Relaxed structures from a DFT study of the gas-phase protolysis GeCl4 + PH3 → GeCl3PH2 + HCl

They can include metastable forms and fragments. Learned potentials proposed many of the starting structures.

A free molecule (3 Cl, 1 Ge, 2 H and 1 P atoms, singlet), relaxed in ωB97X-D3(BJ):
7
pbc="F F F"
P 1.513 -0.473 0.452
H 1.36 0.464 1.508
H 0.847 -1.515 1.148
Ge -0.44 0.205 -0.51
Cl -0.183 2.116 -1.41
Cl -1.02 -1.166 -2.031
Cl -2.076 0.369 0.844
